Task: estimate the RPBE//r²SCAN+rVV10 result for the reaction RuCpEt(CO)2 → C9H9O2Ru* + H* (by C-H scission, with the H going to the surface's N; RuCpEt(CO)2 = dicarbonyl(cyclopentadienyl)(ethyl)ruthenium) on bare TiN(100) slab (1.16 nm² periodic slab model) (remark: not checked against measurements).
Answer: reaction energy from the separated reactants to the adsorbed products 1.47 eV

Task: estimate the r²SCAN+rVV10 result for the reaction MoO2Cl2 → MoO2Cl* + Cl* at a full inhibitor layer of 3-hexyne (bound by hexyne + H* → C6H11*; 2.5 per nm²), less one molecule per cell, on amorphous HfO2 with 6.7×10¹⁴ OH/cm² (1.19 nm² periodic slab model) (remark: not checked against measurements; in the adsorbed product the ligand only bridges to the surface; one patch of a glass that a learned potential made).
Answer: reaction energy from the separated reactants to the adsorbed products -1.63 eV

Task: estimate the optB88-vdW//r²SCAN+rVV10 result for the reaction O-[C3H9Si]* + ZrCp(NMe2)3 → O-Zr(C5H5)(NMe2)2* + [C3H9Si]NMe2 (ZrCp(NMe2)3 = (cyclopentadienyl)tris(dimethylamido)zirconium) at a full inhibitor layer of (dimethylamino)trimethylsilane (bound by SiMe3(NMe2) + H* → SiC3H9* + C2H7N; 2.8 per nm²), less one molecule per cell, on amorphous SiO2 with 4.1×10¹⁴ OH/cm² (1.45 nm² periodic slab model) (remark: not checked against measurements; one patch of a glass that a learned potential made; the slab has a lower form).
Answer: reaction energy between isolated reactants and isolated products 0.16 eV

Q: What does rev-vdW-DF2//r²SCAN+rVV10 give for the reaction [C4H9S]* + WOCl4 → Cl* + [C4H9S]WOCl3 at a full inhibitor layer of butanethiol (bound by BuSH → C4H9S* + ½ H2; 6.1 per nm²), less one molecule per cell, on clean W(110) (1.48 nm² periodic slab model) (remark: not checked against measurements; the reference layer relaxed to a lower form)?
A: The reaction energy between isolated reactants and isolated products is 1.02 eV.

Q: What does rev-vdW-DF2//r²SCAN+rVV10 give for the reaction [C6H5S]* + Ru(tmm)(CO)3 → [C6H5S]Ru(tmm)(CO)2* + CO (Ru(tmm)(CO)3 = tricarbonyl(trimethylenemethane)ruthenium) at a full inhibitor layer of benzenethiol (bound by PhSH → C6H5S* + ½ H2; 1.9 per nm²) on clean Ru(0001) (1.57 nm² periodic slab model) (remark: not checked against measurements)?
A: The reaction energy from the separated reactants to the adsorbed products is -1.08 eV and the reaction energy between isolated reactants and isolated products is 0.53 eV.